{"formula": "C2 Mn1 Nb1", "sg": "#194", "case": "(101̄0)-oriented surface, 9.8-Å-thick slab", "xc": "PBEsol", "remark": "doubtful", "mean nearest-neighbor separation [Å]": 1.958, "extent of the slab's atomic coordinates along the surface normal [Å]": 9.116, "shortest interatomic distance d_min [Å]": 1.477}
{"formula": "Ag2 Br1 Cl2 Li1", "sg": "#156", "case": "(112̄0)-oriented surface, 3.8-Å-thick slab", "xc": "PBEsol", "mean nearest-neighbor separation [Å]": 2.393, "extent of the slab's atomic coordinates along the surface normal [Å]": 3.400, "shortest interatomic distance d_min [Å]": 2.244}
{"formula": "Ag1 Ca1", "sg": "#63", "case": "(001)-oriented surface, 7.0-Å-thick slab", "xc": "PBE", "mean nearest-neighbor separation [Å]": 3.014, "extent of the slab's atomic coordinates along the surface normal [Å]": 4.568, "shortest interatomic distance d_min [Å]": 2.897}
{"formula": "orthorhombic WB", "case": "(001)-oriented surface, 6.2-Å-thick slab", "xc": "PBE", "mean nearest-neighbor separation [Å]": 2.058, "extent of the slab's atomic coordinates along the surface normal [Å]": 4.633, "shortest interatomic distance d_min [Å]": 1.840}
{"formula": "Os1 S2", "sg": "#58", "case": "(100)-oriented surface, 4.5-Å-thick slab", "xc": "r2SCAN", "mean nearest-neighbor separation [Å]": 2.196, "extent of the slab's atomic coordinates along the surface normal [Å]": 3.902, "shortest interatomic distance d_min [Å]": 2.163}
{"formula": "Pb1 S1 Sn1 Te1", "sg": "#160", "case": "(112̄0)-oriented surface, 4.4-Å-thick slab", "xc": "PBE", "mean nearest-neighbor separation [Å]": 2.747, "extent of the slab's atomic coordinates along the surface normal [Å]": 2.198, "shortest interatomic distance d_min [Å]": 2.621}
{"formula": "As1 B1", "sg": "#194", "case": "2D form, 2 monolayers", "xc": "rev-vdW-DF2", "mean nearest-neighbor separation [Å]": 1.956, "distance between the outermost atomic planes [Å]": 3.713, "mean interlayer distance [Å]": 3.711}
{"formula": "chalcopyrite AgAlS₂", "sg": "#122", "case": "(110)-oriented surface, 8.0-Å-thick slab", "xc": "PBEsol", "mean nearest-neighbor separation [Å]": 2.278, "extent of the slab's atomic coordinates along the surface normal [Å]": 6.997, "shortest interatomic distance d_min [Å]": 2.160}
{"formula": "Cd2 O4 Sn1", "case": "(010)-oriented film, about 10 Å thick, with germanium in place of the outermost cadmium", "xc": "PBEsol", "mean nearest-neighbor separation [Å]": 2.071, "distance between the outermost atomic planes [Å]": 8.733, "substituent–host nearest-neighbor distance in the film [Å]": 1.996}
{"formula": "Mo1 N2 V1", "sg": "#164", "case": "(101̄0)-oriented surface, 4.8-Å-thick slab", "xc": "PBEsol", "mean nearest-neighbor separation [Å]": 2.011, "extent of the slab's atomic coordinates along the surface normal [Å]": 3.664, "shortest interatomic distance d_min [Å]": 1.967}
{"formula": "wurtzite AlP", "sg": "#186", "case": "(101̄0)-oriented surface, 13.5-Å-thick slab", "xc": "PBE", "mean nearest-neighbor separation [Å]": 2.346, "extent of the slab's atomic coordinates along the surface normal [Å]": 11.62, "shortest interatomic distance d_min [Å]": 2.263}
{"formula": "tetragonal scheelite BiVO₄", "case": "(001)-oriented surface, 5.8-Å-thick slab", "xc": "PBEsol", "mean nearest-neighbor separation [Å]": 1.809, "extent of the slab's atomic coordinates along the surface normal [Å]": 4.567, "shortest interatomic distance d_min [Å]": 1.654}
{"formula": "Cd1 S1", "case": "(110)-oriented film, about 10 Å thick, with oxygen in place of the outermost sulfur", "xc": "PBEsol", "mean nearest-neighbor separation [Å]": 2.318, "distance between the outermost atomic planes [Å]": 7.250, "substituent–host nearest-neighbor distance in the film [Å]": 2.166}
{"formula": "FeOCl", "sg": "Pmmn", "case": "sheet, 3 layers", "xc": "rVV10", "remark": "not the ground state", "mean nearest-neighbor separation [Å]": 2.062, "distance between the outermost atomic planes [Å]": 20.83, "mean interlayer distance [Å]": 7.799}
{"formula": "S6 Sn2 Zr1", "sg": "#12", "case": "2D form, 2 monolayers", "xc": "r²SCAN+D3(BJ)", "mean nearest-neighbor separation [Å]": 2.560, "distance between the outermost atomic planes [Å]": 8.921, "mean interlayer distance [Å]": 5.974}
{"formula": "Al1 O6 Y3", "sg": "#8", "case": "(010)-oriented surface, 6.9-Å-thick slab", "xc": "PBEsol", "mean nearest-neighbor separation [Å]": 2.000, "extent of the slab's atomic coordinates along the surface normal [Å]": 5.795, "shortest interatomic distance d_min [Å]": 1.767}
{"formula": "Nd2SbO2", "sg": "I4/mmm", "case": "(101) surface, 3.8 Å film", "xc": "PBE", "mean nearest-neighbor separation [Å]": 2.421, "extent of the slab's atomic coordinates along the surface normal [Å]": 2.039, "shortest interatomic distance d_min [Å]": 2.221}
{"formula": "O2 Zr1", "sg": "#137", "case": "(100)-oriented surface, 5.4-Å-thick slab", "xc": "PBE", "mean nearest-neighbor separation [Å]": 2.057, "extent of the slab's atomic coordinates along the surface normal [Å]": 3.991, "shortest interatomic distance d_min [Å]": 2.017}
{"formula": "vacancy-ordered double perovskite Rb₂PdCl₆", "case": "(111)-oriented surface, 17.1-Å-thick slab", "xc": "PBEsol", "mean nearest-neighbor separation [Å]": 2.566, "extent of the slab's atomic coordinates along the surface normal [Å]": 14.10, "shortest interatomic distance d_min [Å]": 2.316}
{"formula": "β-Co", "case": "(111)-oriented surface, 12.0-Å-thick slab", "xc": "PBEsol", "mean nearest-neighbor separation [Å]": 2.405, "extent of the slab's atomic coordinates along the surface normal [Å]": 9.909, "shortest interatomic distance d_min [Å]": 2.395}
{"formula": "Hf4 S4 Se3 Te1", "case": "2D form", "xc": "PBEsol", "mean nearest-neighbor separation [Å]": 2.584, "distance between the outermost atomic planes [Å]": 3.290, "lattice constant a [Å]": 7.355, "mean interatomic distance between selenium and its 3 nearest neighbouring atoms [Å]": 2.661, "mean interatomic distance between tellurium and its 3 nearest neighbouring atoms [Å]": 2.876}
{"formula": "Mn3Ir", "sg": "P63/mmc", "case": "(10-10) surface, 8.9 Å film", "xc": "PBE", "remark": "doubtful", "mean nearest-neighbor separation [Å]": 2.404, "extent of the slab's atomic coordinates along the surface normal [Å]": 7.331, "shortest interatomic distance d_min [Å]": 2.339}
{"formula": "ordered Mg₀.₅Cd₀.₅Se", "sg": "#31", "case": "(110)-oriented surface, 7.6-Å-thick slab", "xc": "PBEsol", "mean nearest-neighbor separation [Å]": 2.479, "extent of the slab's atomic coordinates along the surface normal [Å]": 6.939, "shortest interatomic distance d_min [Å]": 2.390}
{"formula": "Br1 S1 W1", "sg": "#216", "case": "(001)-oriented surface, 10.1-Å-thick slab", "xc": "PBE", "mean nearest-neighbor separation [Å]": 2.485, "extent of the slab's atomic coordinates along the surface normal [Å]": 7.860, "shortest interatomic distance d_min [Å]": 2.330}
{"formula": "K2NiF4-type Ba₂PbO₄", "case": "(001)-oriented surface, 13.4-Å-thick slab", "xc": "PBE", "mean nearest-neighbor separation [Å]": 2.339, "extent of the slab's atomic coordinates along the surface normal [Å]": 11.04, "shortest interatomic distance d_min [Å]": 2.153}
{"formula": "S1 Sb6 Se4 Te4", "sg": "#8", "case": "2D form, 1 ML", "xc": "r²SCAN+D3(BJ)", "mean nearest-neighbor separation [Å]": 2.891, "distance between the outermost atomic planes [Å]": 7.091, "lattice constant a [Å]": 7.128, "lattice constant b [Å]": 12.34}
{"formula": "AuCuIn2", "sg": "P-3m1", "case": "(10-10) surface, 7.3 Å film", "xc": "PBEsol", "mean nearest-neighbor separation [Å]": 2.611, "extent of the slab's atomic coordinates along the surface normal [Å]": 5.591, "shortest interatomic distance d_min [Å]": 2.570}
{"formula": "Be1 S2 Zn1", "sg": "#160", "case": "(112̄0)-oriented surface, 9.0-Å-thick slab", "xc": "PBEsol", "mean nearest-neighbor separation [Å]": 2.115, "extent of the slab's atomic coordinates along the surface normal [Å]": 7.759, "shortest interatomic distance d_min [Å]": 2.024}
{"formula": "zinc-blende ZnS", "sg": "F-43m", "case": "(110) surface, 3.8 Å film", "xc": "PBEsol", "mean nearest-neighbor separation [Å]": 2.238, "extent of the slab's atomic coordinates along the surface normal [Å]": 2.204, "shortest interatomic distance d_min [Å]": 2.238}
{"formula": "Nb1 Ru2 Ti1", "sg": "#123", "case": "(110)-oriented surface, 6.5-Å-thick slab", "xc": "PBEsol", "mean nearest-neighbor separation [Å]": 2.623, "extent of the slab's atomic coordinates along the surface normal [Å]": 4.518, "shortest interatomic distance d_min [Å]": 2.566}
{"formula": "Ag1 Cu1", "sg": "#156", "case": "(112̄0)-oriented surface, 8.2-Å-thick slab", "xc": "PBEsol", "mean nearest-neighbor separation [Å]": 2.512, "extent of the slab's atomic coordinates along the surface normal [Å]": 7.071, "shortest interatomic distance d_min [Å]": 2.392}
{"formula": "O4 Ru1 V1", "sg": "#65", "case": "(100)-oriented surface, 13.0-Å-thick slab", "xc": "PBEsol", "mean nearest-neighbor separation [Å]": 1.883, "extent of the slab's atomic coordinates along the surface normal [Å]": 12.27, "shortest interatomic distance d_min [Å]": 1.774}